{"compound": "Si2As2O", "space_group": "Cmc21", "system": "(010) surface, 9.5 Å film", "method": "DFT-PBEsol", "work function [eV]": 4.81}
{"compound": "PdSi", "space_group": "P213", "system": "(001) surface, 4.9 Å film", "method": "optB88-vdW", "work function [eV]": 4.85}